DFT results

the elementary step N2H4* → NH2NH* + H* on O-covered Mo(110) with 10.7 preadsorbed O atoms per nm² (1.12 nm² cell) was studied in harmonic transition-state theory on rev-vdW-DF2 (remark: this method missed its lab check on clean surfaces' barriers; the layer has a lower arrangement that the search missed; the barrier may be too high, as the path starts above the reactants' lowest state; any barrier to entering the layer is left out), where its log10(reaction probability per collision from the gas) at 300 °C, site blocking by the layer ignored equals 0.0.